First-principles data

Task: estimate the HSE06 hybrid DFT result for RbLi2H3 [I4/mmm].
Answer: computed smallest direct gap 4.88 eV and computed band gap in the presence of spin-orbit coupling 3.76 eV

Q: What does HSE06 hybrid DFT give for LaYCl6 [R-3]?
A: The computed smallest direct gap is 6.11 eV and the computed band gap in the presence of spin-orbit coupling is 5.90 eV.